Simulation summary

Q: What does DFT-PBEsol give for NiRh4 (R-3m, rhombohedral)?
A: The magnetization M is 0.14 Bohr magnetons per atom.